Simulation summary

Within rev-vdW-DF2, Ge2Ga2Te5 (P-3m1) is found to have a ΔEf of -0.1 eV per atom.